Within G0W0 with spin-orbit coupling, NH4LiZnBr4 (space group Pna21) is found to have a calculated energy band gap of 6.73 eV.
Ca₂PdH₄ (space group Pnma) was studied in r2SCAN, where its calculated energy band gap equals 1.99 eV.
Mg₃BiSb₅ (space group I2₁2₁2₁) was studied in HSE06, where its calculated energy band gap equals 1.22 eV.
Within HSE06, Pr₂Sn₂O₇ pyrochlore (remark: 4f levels left out) is found to have a calculated energy band gap of 4.46 eV.
Within HSE06, RuP₄ (space group P4₁2₁2) is found to have a calculated energy band gap of 1.52 eV. Measurements on RuP4 (r, CdP4 type, P21/c) find a band gap of 0.38 eV (powder, 300 to 500 K, thermal gap, twice the resistivity activation energy, resistivity vs temperature).
Mn₂Si₁₃C₁₁N₄ (space group Cmc2₁) was studied in HSE06, where its calculated energy band gap equals 3.31 eV.
MoO₂ (space group Pbcn) was studied in PBEsol, where its calculated energy band gap equals 0.00 eV.
ZnGa₂SiSb₄ (space group I4̄2m) was studied in r2SCAN+rVV10, where its calculated energy band gap equals 0.65 eV.
Within HSE06, CdInGaSnO6 (space group R3) is found to have a calculated energy band gap of 2.89 eV.
Zr₈S (space group P6₃/mcm) was studied in r2SCAN, where its calculated energy band gap equals 0.00 eV.
CoAsTe (space group Pbca) was studied in HSE06, where its calculated energy band gap equals 0.57 eV.
Within r2SCAN+U, CrHfSbO₆ (space group P3̄1c) is found to have a calculated energy band gap of 3.08 eV.